Computed values

tetragonal LaAgSn2 (P4/mmm, no. 123) was studied in r2SCAN, where its magnetic moment equals 0.0 μB/atom.